Computed values

compound & symmetry & case & functional & remark & result \\
\hline
ZrO$_2$ & Pca2$_1$, orthorhombic & (100) in-plane biaxial strain of +2% & DFT-LDA & - & hole effective mass m$_h$* harmonically averaged over directions 1.808 m0 \\
LaLuAl$_2$O$_6$ & Imm2, orthorhombic & - & GGA-PBEsol & doubtful & hole effective mass m$_h$* harmonically averaged over directions 0.979 m0 \\
C5Si & P3m1 & - & GGA-PBE & - & hole effective mass m$_h$* harmonically averaged over directions 0.536 m0 \\
Na$_2$SbNbO$_6$ & P4/mmm, tetragonal & - & GGA-PBE & - & hole effective mass m$_h$* harmonically averaged over directions 1.570 m0 \\
beta-Ge3N4 & P63/m & +2% biaxial strain in the (0001) plane & GGA-PBE & doubtful & hole effective mass m$_h$* harmonically averaged over directions 3.113 m0; strain energy per atom 11.44 meV/atom \\
ordered Hf$_{0.5}$Zr$_{0.5}$Cl$_4$ & P2, monoclinic & - & PBE+D3(BJ) & doubtful & hole effective mass m$_h$* harmonically averaged over directions 2.034 m0 \\
CaHfTa2O8 & P2 & -2.4% uniaxial strain along [001] & optB88-vdW & doubtful & hole effective mass m$_h$* harmonically averaged over directions 2.916 m0 \\
ScAlO$_3$ & R32, rhombohedral & - & GGA-PBEsol & doubtful & hole effective mass m$_h$* harmonically averaged over directions 1.764 m0 \\
ordered Sn$_{0.5}$Si$_{0.5}$O$_2$ & Cmmm, orthorhombic & shear strain of +6.75% between the [001] and [010] directions & DFT-LDA & - & hole effective mass m$_h$* harmonically averaged over directions 1.275 m0; strain energy per atom 11.76 meV/atom; σ$_{shear}$ 5.761 GPa \\
LuYO$_3$ & P3m1, trigonal & - & WC & - & hole effective mass m$_h$* harmonically averaged over directions 0.900 m0 \\
ordered Mg$_{0.5}$Zn$_{0.5}$Rh$_2$O$_4$ & F$\bar{4}$3m, cubic & - & GGA-PBEsol & - & hole effective mass m$_h$* harmonically averaged over directions 2.425 m0 \\
ordered Sn$_{0.1}$Si$_{0.9}$ & I$\bar{4}$m2, tetragonal & - & GFN1-xTB (tight binding) & - & hole effective mass m$_h$* harmonically averaged over directions 0.250 m0; arithmetic mean of the Voigt and Reuss shear moduli 40.39 GPa; Young's modulus (Voigt–Reuss–Hill average) 104.0 GPa; stiffness matrix element C11 144.3 GPa; stiffness matrix element C12 37.90 GPa \\
B3 AlP & - & (001) in-plane biaxial strain of +1.6% & PBEsol+D3(BJ) & - & hole effective mass m$_h$* harmonically averaged over directions 0.368 m0; strain energy per atom 3.803 meV/atom; mean in-plane normal stress in the tension-positive convention 1.910 GPa \\
ordered Mg$_{0.6}$Zn$_{0.4}$O & C2/m, monoclinic & under uniaxial strain of +1.5% in the [001] direction & GGA-PBEsol & doubtful & hole effective mass m$_h$* harmonically averaged over directions 0.979 m0 \\
WO$_3$ & P2$_1$/c, monoclinic & - & GGA-PBEsol & doubtful & hole effective mass m$_h$* harmonically averaged over directions 2.189 m0 \\
TiSiO4 & F-43m & at 2 GPa & BLYP & doubtful & hole effective mass m$_h$* harmonically averaged over directions 1.649 m0 \\
ordered Sn$_{0.75}$Ge$_{0.25}$O & Cm, monoclinic & - & rev-vdW-DF2 & - & hole effective mass m$_h$* harmonically averaged over directions 1.232 m0 \\
BaMnO$_3$ & R3m, rhombohedral & (0001) in-plane biaxial strain of +4.5% & GGA-PBEsol & doubtful & hole effective mass m$_h$* harmonically averaged over directions 3.582 m0 \\
GaLuO3 & R3c & - & LDA (VWN) & doubtful & hole effective mass m$_h$* harmonically averaged over directions 4.512 m0 \\
Zn4TeSe3 & P-43m & - & r²SCAN & - & hole effective mass m$_h$* harmonically averaged over directions 0.258 m0 \\
BiOBr & Pnma, orthorhombic & - & GGA-PBEsol & - & hole effective mass m$_h$* harmonically averaged over directions 1.058 m0 \\
TlAlH4 & C2/c & - & GGA-PBE & - & hole effective mass m$_h$* harmonically averaged over directions 0.501 m0; energy difference ΔE with respect to the I4/mcm phase -17.03 meV/atom \\
ilmenite-type MgTiO$_3$ & - & at a pressure of 2.5 GPa & GGA-PBE & doubtful & hole effective mass m$_h$* harmonically averaged over directions 2.329 m0 \\
ordered Sn$_{0.125}$Si$_{0.875}$C & R3m, rhombohedral & - & GFN1-xTB (tight binding) & - & hole effective mass m$_h$* harmonically averaged over directions 1.447 m0 \\
MgCd3ZnTe5 & Cm & -2% biaxial strain in the (001) plane & r²SCAN & - & hole effective mass m$_h$* harmonically averaged over directions 0.264 m0; strain energy per atom 5.026 meV/atom; mean in-plane normal stress in the tension-positive convention -1.153 GPa \\
PbSi5N8 & R-3m & - & GGA-PBE & doubtful & hole effective mass m$_h$* harmonically averaged over directions 1.010 m0 \\
ordered Si$_{0.5}$Ge$_{0.5}$ & C2/m, monoclinic & (100) in-plane biaxial strain of -1.5% & GGA-PBE & - & hole effective mass m$_h$* harmonically averaged over directions 0.142 m0; strain energy per atom 5.613 meV/atom; mean in-plane normal stress in the tension-positive convention -2.730 GPa \\
ordered ZnS$_{0.25}$Se$_{0.5}$Te$_{0.25}$ & Amm2, orthorhombic & - & PBE+D3(BJ) & - & hole effective mass m$_h$* harmonically averaged over directions 0.240 m0 \\
Ba$_3$SeTe$_2$ & P3m1, trigonal & P3m1 configuration, 31% heteroatomic pairs & GGA-PBE & - & hole effective mass m$_h$* harmonically averaged over directions 0.879 m0 \\
LuVO$_4$ & P2$_1$, monoclinic & in the unit cell of LuNbO$_4$ & GGA-PBE & doubtful & hole effective mass m$_h$* harmonically averaged over directions 2.153 m0 \\
ordered YSc$_{0.5}$In$_{0.5}$N$_2$ & R3m, rhombohedral & (11$\bar{2}$0) in-plane biaxial strain of +1% & GGA-PBE & - & hole effective mass m$_h$* harmonically averaged over directions 0.443 m0; strain energy per atom 2.779 meV/atom; mean in-plane normal stress in the tension-positive convention 3.399 GPa \\
ordered W$_{0.5}$Mo$_{0.5}$Se$_2$ & P$\bar{6}$m2, hexagonal & +2% (0001) biaxial strain, out-of-plane dimension fixed & GLLB-SC & - & hole effective mass m$_h$* harmonically averaged over directions 0.882 m0 \\